Calculated properties

CdMgS2(102) slab [No. 122] / r2SCAN+rVV10 / valence band maximum below the vacuum level 6.57 eV
Ba2Mg4Ni6Cu3 [R-3m] / r2SCAN meta-GGA / volumetric mass density 5.58 g cm⁻³ / formation energy with respect to competing phases 74 meV/atom / E_coh per atom 3.42 eV atom⁻¹ / electronic density of states at the Fermi level N(EF) 0.74 per eV per atom
Sc4Ge3Se [Cmcm] / r2SCAN meta-GGA / volumetric mass density 5.10 g cm⁻³ / formation energy with respect to competing phases 22 meV/atom / E_coh per atom 4.92 eV atom⁻¹ / electronic density of states at the Fermi level N(EF) 0.47 per eV per atom
Tl2Si3O7 [No. 113] / r2SCAN meta-GGA / formation energy from the elements -2.41 eV atom⁻¹
Cu5Pt27 [No. 123] / r2SCAN meta-GGA / volume 14.8 Å^3/atom
TaZrC2 [No. 141], H interstitial / r2SCAN meta-GGA (remark: in a cell of 16 atoms) / binding energy of an extra hydrogen atom to the host lattice -1.49 eV / relaxation volume of one H interstitial 3.2 Å^3
BaAc2Al2TiO9 [P3m1] / r2SCAN meta-GGA / volume 11.9 Å^3/atom
ScGaS3 [P31c] / r2SCAN+rVV10 / barrier height for layer gliding 0.44 meV/Å²
olivine-type Mg2SiS4, start: r²SCAN / G₀W₀@r2SCAN / minimum direct G0W0 band gap (r2SCAN starting point) 4.93 eV / difference between the direct and fundamental band gaps (G0W0 from r2SCAN) 0.00 eV
Ti4CaO6(130) slab [No. 63] / r2SCAN meta-GGA / work function φ 1.77 eV
Zn4N2ClF [No. 121] / r2SCAN+rVV10 / volumetric mass density 4.98 g cm⁻³ / formation energy with respect to competing phases 86 meV/atom / E_coh per atom 3.09 eV atom⁻¹
monazite-type NdAsO4 / PBE0 (remark: 4f levels left out) / theoretical E_gap 7.05 eV